First-principles data

tetragonal SrCa₂Cu₂ (space group P4/mbm), hafnium substituting for strontium, 1 out of 6 by PBEsol+SOC -> DOS near E_F (about ±0.4 eV) 0.728 states/eV per atom